[GGA-PBEsol] ZnCdRh4O8 [F-43m]: birefringence (extraordinary less ordinary index) = 0.000
[GGA-PBEsol] Cu4OSe [P-43m]: birefringence (extraordinary less ordinary index) = 0.000
[GGA-PBEsol] Al3BP4 [P-43m]: birefringence (extraordinary less ordinary index) = 0.000
[GGA-PBEsol] luzonite-type In0.25Ga0.75P [P-43m]: birefringence (extraordinary less ordinary index) = 0.000
[GGA-PBEsol] BaCaSn2O6 [Fm-3m]: birefringence (extraordinary less ordinary index) = 0.000
[GGA-PBE] zinc rhodate [Fd-3m]: birefringence (extraordinary less ordinary index) = 0.000
[GGA-PBEsol] half-Heusler lithium zinc arsenide [F-43m]: birefringence (extraordinary less ordinary index) = 0.000
[GGA-PBEsol] 3C-carborundum [F-43m]: birefringence (extraordinary less ordinary index) = 0.000 [observed: SiC (hexagonal (synthetic moissanite), P63mc): size of the birefringence = 0.043 (single crystal, at 589 nm)]